Computed values

Crystal & Symmetry & Case & Method & Remark & Result \\
\hline
monoclinic CdHgW$_2$O$_8$ & P2 & - & DFT (PBEsol) & - & harmonic mean of the directional hole effective masses 1.070 m₀ \\
tetragonal ordered Sn$_{0.5}$Si$_{0.5}$O$_2$ & I4$_1$md & uniaxial strain ∥ [001]: -0.5% & PBE+D3(BJ) & - & harmonic mean of the directional hole effective masses 1.495 m₀ \\
Ca2ZrTiO6 & Amm2 & - & DFT (PBEsol) & - & harmonic mean of the directional hole effective masses 1.626 m₀ \\
LaTiNO2 & Pmma & at 5 GPa & DFT-LDA & - & harmonic mean of the directional hole effective masses 0.381 m₀ \\
defect chalcopyrite mercury gallium selenide & - & biaxially strained by -3% in the (110) plane & WC & - & harmonic mean of the directional hole effective masses 0.229 m₀ \\
Sr2HfTiO6 & I4/m & - & r2SCAN meta-GGA & doubtful & harmonic mean of the directional hole effective masses 1.899 m₀ \\
monoclinic GeSi$_2$O$_6$ & C2 & uniaxial strain ∥ [001]: -2.4% & PW91 & - & harmonic mean of the directional hole effective masses 2.961 m₀; E(ε) − E(0) 2.336 meV atom⁻¹; uniaxial normal stress (compression negative) -2.363 GPa \\
monoclinic YSc$_2$InN$_4$ & P2/m & - & r2SCAN meta-GGA & - & harmonic mean of the directional hole effective masses 0.437 m₀ \\
rhombohedral ordered In$_{0.5}$Al$_{1.5}$O$_3$ & R3 & - & TPSS & - & harmonic mean of the directional hole effective masses 2.041 m₀ \\
orthorhombic BaSrZr$_2$O$_6$ & Amm2 & biaxially strained by +3% in the (100) plane & DFT (PBEsol) & - & harmonic mean of the directional hole effective masses 1.424 m₀; E(ε) − E(0) 22.55 meV atom⁻¹; average in-plane normal stress (+ tensile, − compressive) 7.684 GPa \\
triclinic Na$_4$TeO$_5$ & P$\bar{1}$ & - & DFT (PBEsol) & doubtful & harmonic mean of the directional hole effective masses 7.468 m₀ \\
monoclinic ordered Rb$_{0.5}$Li$_{0.5}$F & C2/c & uniaxial strain ∥ [100]: +1% & DFT (PBEsol) & doubtful & harmonic mean of the directional hole effective masses 6.282 m₀ \\
α-NaAlO2 & R-3m & -1% uniaxial strain along [1-100] & PBE+D3 & doubtful & harmonic mean of the directional hole effective masses 1.055 m₀ \\
defect chalcopyrite zinc gallium selenide & - & biaxially strained by +1% in the (001) plane & GLLB-SC & - & harmonic mean of the directional hole effective masses 0.357 m₀ \\
rhombohedral phosphorus triiodide & R$\bar{3}$ & at a pressure of 8 GPa & DFT-LDA & - & harmonic mean of the directional hole effective masses 0.438 m₀ \\
Li2TaNbS6 & R3 & - & r2SCAN meta-GGA & - & harmonic mean of the directional hole effective masses 0.719 m₀ \\